Simulation summary

r²SCAN+rVV10 predicts that the reaction O-AlMeCl* + H2O → O-AlCl(OH)* + CH4 (co-reactant's ligand exchange; following O-H* + AlMe2Cl → O-AlMeCl* + CH4; the grafted Al is bonded to two O and one OH of the surface) on hydroxylated m-HfO2(001) slab carrying 7.6 bridging OH groups per square nanometre (A_cell = 1.06 nm²) has a highest occupied level of the slab (before the step, relative to vacuum) of -6.81 eV, a lowest unoccupied level of the slab (before the step, relative to vacuum) of -2.73 eV, a highest occupied level of the slab (after the step, with any gaseous product gone, relative to vacuum) of -7.22 eV and a lowest unoccupied level of the slab (after the step, with any gaseous product gone, relative to vacuum) of -2.69 eV.

GGA-PBEsol predicts that Ca-doped antipolar orthorhombic Pbca Hf0.5Zr0.5O2 with 6.25% Ca on the cation sites and 3.12% charge-compensating O vacancies on the O sites (Hf15Zr15Ca2O62 SQS supercell, one configuration, matched to the polar phase's (111) plane at +2% biaxial strain, own lowest-energy orientation) (remark: not checked against measurements) has an energy relative to the polar Pca21 film of -7.0 meV per formula unit.

r²SCAN+rVV10 predicts that Ti substituting for Al at the coincidence interface of Al-terminated θ-CuAl2(001) with two sheets of graphene (substituting on the most open Al site, one solute atom per 1.08 nm², matched at 3:20 surface cells, rotated by 15°, graphene strained by 3.5% and -0.4%) (remark: not checked against measurements; an idealized interface, with no sites tried inside the graphene) has a segregation energy from a substitutional site in bulk CuAl2 (negative if bound) of 0.63 eV.

ωB97M-V/SMD//B3LYP-D4 predicts that the first transition state in the aqueous oxidation of the Si-H bond of SiH2(GeH3)-H (a cluster model of SiGe) by ClO⁻ (3 further explicit waters, etchant at 1 mol/L, multistep oxidation; at this point: Si-O forms) has a Si-H Wiberg bond order (bond to the leaving group) of 0.85, an intrinsic atomic orbital charge on the central Si of 0.50 e, an intrinsic atomic orbital charge on the leaving H of -0.23 e and a Si-O Wiberg bond order (forming bond) of 0.19.

LAK ΔSCF on r²SCAN geometries predicts that an O atom (neighbours Ga at 1.78 Å (which has 4 O), Zn at 1.91 Å (4 O), Zn at 1.94 Å (5 O); 3.29 Å from the defect) at an O vacancy holding one H (charge -1; as H on metal; the missing O was bonded to 2 Ga and 1 Zn; nearest metals Zn at 1.8 Å, Ga at 1.9 Å, Ga at 2.1 Å, Zn at 2.7 Å and Ga at 3.4 Å) in amorphous Ga-Zn-O with Ga:Zn = 1:2 (remark: not checked against measurements; a learned potential made the glass; metals trap two of the electrons, and in HSE06 such forms are almost never as stable as charge +1; without the cell's charged background, about 0.2 eV higher per unit of positive charge) has a core-level O 1s binding-energy shift (relative to its element's mean in the defect-free film) of -0.45 eV.

LDA gives a 6-layer stack of WSe2 in AbA BcB CaC AbA CaC AbA stacking (sites lettered from the bottom, anions in capitals) (remark: not checked against measurements) a lattice constant (fixed at the lone layer's) of 3.252 Å, an electrostatic potential step (vacuum above minus below) of -199.1 mV and an out-of-plane 2D polarization (positive upward) of -1.763 pC/m.

GGA-PBEsol gives the polar Pca2₁ phase of Hf0.5Zr0.5O2 with 6.25 cat.% Mg and 12.5 cat.% Ta (zero stress, single Hf13Zr13Ta4Mg2O64 SQS, homogeneous polarization switching via Pbcm, O ions crossing the cation planes) (remark: the same calculation in r2SCAN+rVV10 missed its lab check; real films switch at far lower fields) an intrinsic coercive field from the path's steepest slope (forward) of 16.3 MV/cm and an intrinsic coercive field from the path's steepest slope (backward) of 17.7 MV/cm.

ωB97M-V//ωB97X-D3(BJ) predicts that the homogeneous gas reaction Ta(CH3O)5 + NH2 → Ta(CH3O)4(HCHO) + NH3 (abstraction route) has a Eckart tunneling factor at the highest transition state (100 °C) of 1, a Eckart tunneling factor at the highest transition state (200 °C) of 1, a Eckart tunneling factor at the highest transition state (300 °C) of 1 and a Eckart tunneling factor at the highest transition state (400 °C) of 1.